DFT results

Crystal	Functional	Remark	Result
amorphous Si60Al32Zr8 oxynitride with 51% N	r2SCAN+rVV10	a learned potential made the glass	harmonic vibrational heat capacity per unit mass at 100 K 0.192 J g⁻¹ K⁻¹; harmonic vibrational heat capacity per unit mass at 150 K 0.339 J g⁻¹ K⁻¹; harmonic vibrational heat capacity per unit mass at 200 K 0.470 J g⁻¹ K⁻¹; harmonic vibrational heat capacity per unit mass at 250 K 0.582 J g⁻¹ K⁻¹; harmonic vibrational heat capacity per unit mass at 300 K 0.674 J g⁻¹ K⁻¹; harmonic vibrational heat capacity per unit mass at 400 K 0.809 J g⁻¹ K⁻¹
Ge50Si11Te39 glass	r2SCAN+rVV10	a learned potential made the glass	harmonic vibrational heat capacity per unit mass at 100 K 0.193 J g⁻¹ K⁻¹; harmonic vibrational heat capacity per unit mass at 150 K 0.229 J g⁻¹ K⁻¹; harmonic vibrational heat capacity per unit mass at 200 K 0.248 J g⁻¹ K⁻¹; harmonic vibrational heat capacity per unit mass at 250 K 0.258 J g⁻¹ K⁻¹; harmonic vibrational heat capacity per unit mass at 300 K 0.264 J g⁻¹ K⁻¹; harmonic vibrational heat capacity per unit mass at 400 K 0.270 J g⁻¹ K⁻¹
83.7SiO2–16.3Li2O glass (mol%)	r2SCAN+rVV10	a learned potential made the glass	harmonic vibrational heat capacity per unit mass at 500 K 1.08 J g⁻¹ K⁻¹; harmonic vibrational heat capacity per unit mass at 600 K 1.15 J g⁻¹ K⁻¹
92SiO2–8SrO glass (mol%)	r2SCAN+rVV10	a learned potential made the glass	harmonic vibrational heat capacity per unit mass at 500 K 0.904 J g⁻¹ K⁻¹; harmonic vibrational heat capacity per unit mass at 600 K 0.963 J g⁻¹ K⁻¹
amorphous Hf78Sc22 oxide	r2SCAN+rVV10	a learned potential made the glass	harmonic vibrational heat capacity per unit mass at 100 K 0.124 J g⁻¹ K⁻¹; harmonic vibrational heat capacity per unit mass at 150 K 0.188 J g⁻¹ K⁻¹; harmonic vibrational heat capacity per unit mass at 200 K 0.239 J g⁻¹ K⁻¹; harmonic vibrational heat capacity per unit mass at 250 K 0.277 J g⁻¹ K⁻¹; harmonic vibrational heat capacity per unit mass at 300 K 0.305 J g⁻¹ K⁻¹; harmonic vibrational heat capacity per unit mass at 400 K 0.340 J g⁻¹ K⁻¹
51SiO2–25GeO2–24SrO glass (mol%)	r2SCAN+rVV10	a learned potential made the glass	harmonic vibrational heat capacity per unit mass at 100 K 0.237 J g⁻¹ K⁻¹; harmonic vibrational heat capacity per unit mass at 150 K 0.347 J g⁻¹ K⁻¹; harmonic vibrational heat capacity per unit mass at 200 K 0.434 J g⁻¹ K⁻¹; harmonic vibrational heat capacity per unit mass at 250 K 0.504 J g⁻¹ K⁻¹; harmonic vibrational heat capacity per unit mass at 300 K 0.561 J g⁻¹ K⁻¹; harmonic vibrational heat capacity per unit mass at 400 K 0.644 J g⁻¹ K⁻¹
amorphous Ta72Zr23Nb5 oxide	r2SCAN+rVV10	a learned potential made the glass	harmonic vibrational heat capacity per unit mass at 500 K 0.382 J g⁻¹ K⁻¹; harmonic vibrational heat capacity per unit mass at 600 K 0.396 J g⁻¹ K⁻¹
Al0.4Si0.3Y0.3O1.37N0.187 glass	r2SCAN+rVV10	a learned potential made the glass	harmonic vibrational heat capacity per unit mass at 500 K 0.759 J g⁻¹ K⁻¹; harmonic vibrational heat capacity per unit mass at 600 K 0.797 J g⁻¹ K⁻¹